We ran r2SCAN meta-GGA on the CsCl-type RuAl(110) / about 5 Å of melt-quenched TaN / CsCl-type RuAl(110) junction (mean across 3 small structures, listed from the bottom, parallel close-packed rows) (remark: this method missed its lab check; a learned potential made the glass; the film has reacted with the leads; it has moments that may be an artifact) and found that its W_sep (rigid) at the weakest rigid cut is 4.23 J/m^2 and its relaxed separation work at the cut weakest under rigid separation is 2.91 J/m^2.
We ran ωB97M-V//ωB97X-D3(BJ) on the gas-phase dissociation GaF3(NHMe2)⁺ (in loosely held pieces) → GaF3⁺ + HNMe2 (remark: not checked against measurements) and found that its 0 K dissociation energy is 6.08 eV.
When gaseous Ir(PF3) (name: (trifluorophosphine)iridium) is calculated with binary-encounter-Bethe (BEB) theory on Hartree-Fock orbitals with an ωB97M-V threshold (remark: not checked against measurements; Hartree-Fock's electronic state may differ from DFT's), the total electron ionization cross section at 70 eV is 11.2 Å², the total electron ionization cross section at 100 eV is 11.3 Å², the total electron ionization cross section at 200 eV is 9.68 Å², the total electron ionization cross section at 500 eV is 6.09 Å² and the total electron ionization cross section at 1000 eV is 3.80 Å².
We ran DFT (PBEsol) on Pt-doped Σ3 (111)[11̄0] symmetric tilt grain boundary of fcc Cu (one impurity atom per 0.66 nm²) (remark: the same calculation in r2SCAN missed its lab check) and found that its minimum segregation energy over all sites, relative to a substitutional site in bulk Cu (negative if bound) is 0.02 eV.
We ran r2SCAN+rVV10//rev-vdW-DF2 on the reaction Ru(PhEt)(chd)(g) + 16 O3(g) → Ru(s) + C6H6(g) + 8 CO2(g) + 6 H2(g) + 16 O2(g) (PhEt: ethylbenzene, chd: 1,3-cyclohexadiene) (remark: this method missed its lab check, putting depositions too far uphill) and found that its electronic reaction energy ΔEr is -59.43 eV, its ΔG_rxn (200 °C, each gas at 1 bar) is -69.39 eV, its ΔG_rxn (300 °C, each gas at 1 bar) is -71.30 eV and its ΔG_rxn (400 °C, each gas at 1 bar) is -73.18 eV.
We ran PBEsol ΔSCF on r2SCAN geometries on Ti on Ga's site in CuAu-I ordered InGaAs2 (P-4m2) (In and Ga in alternate (001) planes (the real alloy is mostly random), charge +1, atom: Ga with 4 As at 2.46 to 2.51 Å, 4.2 Å from the defect) (remark: such values missed their lab check, which had only other elements; one k-point can split like atoms by about 0.3 eV) and found that its EB(Ga 2p) − EB(Ga 2p, perfect crystal) is 0.19 eV.
We ran r2SCAN meta-GGA on the arsenic–carbon complex (As_Si–Cᵢ) in 4H-silicon carbide (4H polytype, charge -1, on the Si site with 4 C at 1.89 to 1.90 Å, atom: Si with 5 C at 1.86 to 1.96 Å, 2.0 Å from the defect) and found that its ground-state Bader charge of Si is 2.79 e and its change in Si Bader charge relative to the perfect crystal is 0.06 e.
When hydroxylated anatase TiO₂(001) (4.7 terminal OH per nm²) with adsorbed Si₂H₆ (coverage 0.78 per nm², reacted: split into SiH4 (unbound) and SiH2 (on O), 1 Si-Si and 1 Si-H bonds opened and 1 Si-H bond formed) is calculated with HSE06-D3//r2SCAN+rVV10 (remark: not checked against measurements; electrons probably enter the slab's conduction band, so it's sensitive to the cell and method; the real surface's reconstruction is left out; other products may be lower), the adsorption energy with surface reaction, referenced to the gas-phase molecule (exothermic negative) is -1.52 eV.
When a free-standing (101) film of 6 cation layers cut from tetragonal (P42/nmc) HfO2 (indexed on a 3.6 × 3.6 × 5.2 Å cell, bare, doped with 1 Si for Hf per 45 Å² cell, dopants in the outermost cation layer) is calculated with r2SCAN on r2SCAN+rVV10 geometries (remark: the same calculation in r2SCAN+rVV10 missed its lab check; the doped film is only metastable), the dopant segregation energy referenced to the film's central layers (negative when segregation is favoured) is -0.240 eV per Si.
We ran ωB97M-V/C-PCM//B3LYP-D4 on the formation of H₂O and Ge(OH)₃(OSiH₃) from H₂O₂ and Ge(OH)₃(SiH₃) in aqueous solution (in pure water, 1 M undissociated molecules, continuum solvation only) (remark: checked against only a few measurements) and found that its reaction Gibbs energy ΔrG at 25 °C is -447.8 kJ/mol.
When an O atom (bonded to 3 Ga; 2.90 Å from the defect) at interstitial H (charge +1; as a hydroxyl; nearest metals Ga at 2.5 Å, Zn at 2.6 Å, Ga at 2.8 Å, Ga at 3.4 Å and Zn at 3.5 Å) in Ga-Zn-O in the amorphous phase (Ga:Zn at. ratio 5:1) is calculated with r2SCAN meta-GGA (remark: not checked against measurements; a learned potential made the glass; includes a lasting rearrangement of the glass; without the cell's charged background, about 0.2 eV higher per unit of positive charge; with the core hole its sign may differ), the initial-state chemical shift of the O 1s binding energy from its mean in the defect-free film is 0.58 eV and the defect-induced initial-state shift in the O 1s binding energy of the same atom is 0.11 eV.
We ran harmonic transition-state theory on RPBE//rev-vdW-DF2 on SiCl₃CH₂CHCH₂* decomposition to CH₂CHCH₂* + SiCl₃* on an Si-terminated MnP-type RhSi(011) slab with axes labelled so that b < a < c and found that its log10 of the backward rate constant in site⁻¹ s⁻¹ at 300 °C and unit coverages is -3.4 and its log10 of the probability of reaction per surface impingement from the gas at 300 °C is -18.9.
We ran r2SCAN meta-GGA on Zr₂PbC (P6₃/mmc, No. 194) and found that its lattice constant a is 3.408 angstrom and its unit cell dimension c is 14.848 angstrom. Experiment gives Zr2PbC (P63/mmc) a = 3.38, c = 14.66 Å (MAX phase).
When the gas-phase dissociative ionization e⁻ + Si(vinyl)F2 → Si(vinyl)F⁺ + F + 2 e⁻ is calculated with r2SCAN-D4//ωB97X-D3(BJ) (remark: not checked against measurements), the 0 K thermochemical threshold energy is 13.77 eV.
When non-polar orthorhombic (Pbcn) HfO2 with uncompensated vacancies on 3.12% of the O sites (lattice-matched to the (001) plane of the polar phase at 0% biaxial strain, in its own lowest-energy orientation, Hf₃₂O₆₂ supercell) is calculated with DFT-LDA (remark: not checked against measurements), the film energy relative to the polar orthorhombic phase (Pca2_1) film is 160.4 meV per formula unit.
When the gas-phase dissociative ionization e⁻ + EtSH → CH3CHSH⁺ + H + 2 e⁻ (parent molecule: ethanethiol) is calculated with PBE0-D3(BJ)//ωB97X-D3(BJ) (remark: not checked against measurements), the 0 K thermochemical threshold energy is 10.76 eV.